Calculated properties

Calculations on FeCoPdNi in Pmmm (ε_[010] = -3%, uniaxial) with EAM (force field) yield a strain energy of 2.201 meV per atom and a uniaxial tensile stress (negative in compression) of -1.676 GPa.

With PBE, we obtain for InGa2P3 in R3 an E_f of -0.3 eV per atom.

With LDA, we obtain for V4O in Pm-3m (on the lattice of V4N) a DOS near EF (about ±0.2 eV) of 1.369 states/eV per atom.

Calculations on zinc-blende Si₀.₅Ge₀.₅ in F4̄3m with GFN1-xTB (tight binding) yield a compression modulus of 76 GPa.